We ran RPBE on C diffusion along the Σ27 (115)[1-10] symmetric tilt grain boundary in fcc Cu (remark: the same calculation in r2SCAN missed its lab check) and found that its E<sub>m</sub>(C_i) along [1-10] is 0.34 eV and its E<sub>m</sub>(C_i) along [55-2] is 1.33 eV.
We ran rev-vdW-DF2 on C diffusion along the coincidence interface of Cu(111) with two sheets of 2H-MoS2 (matched at 19:12 surface cells, rotated by 6.6°, MoS2 strained by -0.2% and -0.2%) (remark: the same calculation in r2SCAN missed its lab check; an idealized interface) and found that its E<sub>m</sub>(C_i) along [-101] is 0.86 eV and its E<sub>m</sub>(C_i) along [1-21] is 0.86 eV.
When C diffusion in bulk Mo is calculated with RPBE (remark: the same calculation in r2SCAN missed its lab check), the migration barrier of interstitial C is 1.24 eV.
We ran DFT-r2SCAN on carbon diffusion along the Σ5 (210)[001] symmetric tilt grain boundary in fcc gold (remark: this method missed its lab check) and found that its E<sub>m</sub>(C_i) along [001] is 0.37 eV and its E<sub>m</sub>(C_i) along [1-20] is 0.42 eV.